Computed values

Task: estimate the rev-vdW-DF2 result for Zn(C2H5)2 on the (111) face of iridium precovered by N,N′-dimethylacetamidinate at 2.5 per nm² (1.61 nm² cell, Me-amd: N,N'-dimethylacetamidinate) (remark: an adsorbed state may be short-lived).
Answer: nearest surface Ir distance from adsorbate Zn 2.55 Å, longest zinc-carbon bond length in the adsorbate 2.06 Å and internal C-C bond length of the adsorbate 1.52 Å